Calculated properties

PBEsol on r²SCAN+rVV10 geometries run on anatase TiO2 supercell of 16 formula units with 1 Y and 1 Ta substituting for Ti, lowest-energy config. found, stress σ = 0, s.g. P1, ideal anatase axes a ≤ b (remark: not checked against measurements) finished: average BEC of Ti along a = 6.29 e, bb component of the Born effective charge tensor averaged over Ti sites = 6.36 e, mean Born effective charge Z*_cc of Ti = 5.50 e, average BEC of Y along a = 4.34 e, bb component of the Born effective charge tensor averaged over Y sites = 4.35 e, mean Born effective charge Z*_cc of Y = 4.20 e
PBEsol on r²SCAN+rVV10 geometries run on periodic (001) heterostructure of rutile-structured TiO2 and GeO2, 1 and 1 cation planes in turn, stress-free, space group Cmmm, the ideal rutile cell's axes a ≤ b (remark: not checked against measurements) finished: average BEC of Ti along a = 4.86 e, bb component of the Born effective charge tensor averaged over Ti sites = 4.86 e, mean Born effective charge Z*_cc of Ti = 7.57 e, average BEC of Ge along a = 5.14 e, bb component of the Born effective charge tensor averaged over Ge sites = 5.14 e, mean Born effective charge Z*_cc of Ge = 4.45 e
PBEsol on r²SCAN+rVV10 geometries run on rutile TiO2, (100) film at -3% biaxial strain, space group Pnnm, the ideal rutile cell's axes (remark: not checked against measurements) finished: average BEC of Ti along a = 6.39 e, bb component of the Born effective charge tensor averaged over Ti sites = 5.80 e, mean Born effective charge Z*_cc of Ti = 7.63 e, average BEC of O along a = -3.20 e, bb component of the Born effective charge tensor averaged over O sites = -2.90 e, mean Born effective charge Z*_cc of O = -3.82 e
PBEsol on r²SCAN+rVV10 geometries run on anatase-phase TiO2 with 2 Ti replaced by In and 2 O replaced by F in a cell of 8 formula units, most stable configuration found, cell and ions fully relaxed, P-421m symmetry, ideal anatase axes (a ≤ b) (remark: not checked against measurements) finished: average BEC of Ti along a = 6.31 e, bb component of the Born effective charge tensor averaged over Ti sites = 6.31 e, mean Born effective charge Z*_cc of Ti = 5.58 e, average BEC of In along a = 3.18 e, bb component of the Born effective charge tensor averaged over In sites = 3.18 e, mean Born effective charge Z*_cc of In = 4.12 e
PBEsol on r²SCAN+rVV10 geometries run on periodic (001) heterostructure of rutile-structured TiO2 and SnO2, 7 and 1 cation planes in turn, stress-free, space group Pmna, the ideal rutile cell's axes a ≤ b (remark: not checked against measurements) finished: average BEC of Ti along a = 6.09 e, bb component of the Born effective charge tensor averaged over Ti sites = 6.09 e, mean Born effective charge Z*_cc of Ti = 7.26 e, average BEC of Sn along a = 4.64 e, bb component of the Born effective charge tensor averaged over Sn sites = 4.64 e, mean Born effective charge Z*_cc of Sn = 5.70 e
PBEsol on r²SCAN+rVV10 geometries run on rutile TiO2, (001) layer strained 25% of the way to a lattice match with IrO2, symmetry P42/mnm, ideal rutile parent-cell axes, a ≤ b (remark: not checked against measurements) finished: average BEC of Ti along a = 6.36 e, bb component of the Born effective charge tensor averaged over Ti sites = 6.36 e, mean Born effective charge Z*_cc of Ti = 7.61 e, average BEC of O along a = -3.18 e, bb component of the Born effective charge tensor averaged over O sites = -3.18 e, mean Born effective charge Z*_cc of O = -3.81 e
PBEsol on r²SCAN+rVV10 geometries run on anatase-type TiO2 with Zr occupying 5 of the Ti sites in 8 formula units, P2, one SQS, σ_ij = 0, ideal anatase frame with a ≤ b (remark: not checked against measurements) finished: average BEC of Ti along a = 5.95 e, bb component of the Born effective charge tensor averaged over Ti sites = 5.95 e, mean Born effective charge Z*_cc of Ti = 5.17 e, average BEC of Zr along a = 5.82 e, bb component of the Born effective charge tensor averaged over Zr sites = 5.82 e, mean Born effective charge Z*_cc of Zr = 5.30 e
PBEsol on r²SCAN+rVV10 geometries run on Sc-doped rutile TiO2 with 1 Sc replacing Ti and 1 interstitial H per 16 formula units, lowest-energy arrangement identified, zero stress, space group P1, ideal rutile cell setting with a ≤ b (remark: not checked against measurements; the rutile cell can't hold a distortion that may lower it) finished: average BEC of Ti along a = 5.98 e, bb component of the Born effective charge tensor averaged over Ti sites = 6.09 e, mean Born effective charge Z*_cc of Ti = 7.37 e, average BEC of Sc along a = 4.49 e, bb component of the Born effective charge tensor averaged over Sc sites = 4.62 e, mean Born effective charge Z*_cc of Sc = 4.97 e